6H-SiC in P63mc, started as P63mc (form 2)
functional: PET-OMat-S (machine-learned potential)
total energy with respect to the P3m1 structure: -539.5 meV/atom

GaInSe2 in I4cm, no. 108
functional: LDA
remark: doubtful: it includes the strain energy of another functional's geometry
total energy with respect to the P3m1 structure: 3.71 meV/atom

Cd2SeTe in R3m, no. 160
functional: Stillinger-Weber (force field)
total energy with respect to the P3m1 structure: 0.01 meV/atom

Mg3O4Zn in R-3m, no. 166
functional: PBE
total energy with respect to the P3m1 structure: -27.34 meV/atom

SSeZn2 in R3m, no. 160
functional: PBEsol+D3(BJ)
total energy with respect to the P3m1 structure: -1.88 meV/atom

NbTi in Cmmm, no. 65
functional: PET-OMat-S (machine-learned potential)
total energy with respect to the P3m1 structure: -111.0 meV/atom

Si2Sn in Fm-3m, no. 225
functional: MS2
remark: doubtful: it includes the strain energy of another functional's geometry
total energy with respect to the P3m1 structure: 723.5 meV/atom

wurtzite SiGe in P63mc
functional: PW91
total energy with respect to the P3m1 structure: 13.09 meV/atom

CdHgSe2 in P-4m2, no. 115
functional: PBEsol
total energy with respect to the P3m1 structure: -2.09 meV/atom

wurtzite GeC in P63mc, started as wurtzite
functional: r²SCAN+SOC
total energy with respect to the P3m1 structure: 3.56 meV/atom

SnGe in F-43m
functional: r²SCAN+D3(BJ)
remark: doubtful: it includes the strain energy of another functional's geometry
total energy with respect to the P3m1 structure: -65.86 meV/atom

LiS2Sb in P4/mmm, no. 123
functional: WC
total energy with respect to the P3m1 structure: -92.60 meV/atom

Ga2AsBi in P-4m2
functional: MACE-MPA-0 (machine-learned potential)
total energy with respect to the P3m1 structure: -26.94 meV/atom

RuCo in R-3m
functional: MACE-MPA-0 (machine-learned potential)
remark: not the ground state
total energy with respect to the P3m1 structure: 67.98 meV/atom

chalcopyrite ZnSnAs2 in I-42d
functional: PBEsol
remark: doubtful: it includes the strain energy of another functional's geometry
total energy with respect to the P3m1 structure: -47.62 meV/atom